First-principles data

According to r2SCAN+SOC, the (110) surface plane of Ag4TeSe5 in I4/m (12.3 Å film) has a WF of 4.95 eV.
At the HSE06 level, Fe at the Ni position in Co6PtNi2Al3 in P-1 (1 in 4) (remark: doubtful: it includes the strain energy of another functional's geometry) shows a substitution energy E_sub of -0.90 eV.
At the LDA level, the (11-20) surface plane of Sc2SbS in R3m (9.3 Å film) shows a density of states N(E) averaged over approximately E_F ± 0.2 eV of 0.410 states/eV per atom.
According to r2SCAN, the (100) surface plane of CrB-type LaGa in Cmcm (8.9 Å film) has a density of states N(E) averaged over approximately E_F ± 0.2 eV of 0.887 states/eV per atom.
According to PET-MAD-S 1.6+D3(BJ) (machine-learned potential), the (10-10) surface of ZrPtSi in P-62m (9.5 Å film) has a specific surface energy of 2.53 J/m².
At the WC level, the (11-20) surface plane of YLuO3 in R3c (8.5 Å film) shows an electron affinity of 2.08 eV.
According to HSE06+D3(BJ), a 2D sheet of NbSe2IBr in P-1 (4 layers) has a computed band gap of 1.83 eV.
At the r2SCAN level, a sheet of CaThI6 in C2/m (3 layers) shows a computed smallest valence-to-conduction band gap at the same k-point of 3.237 eV.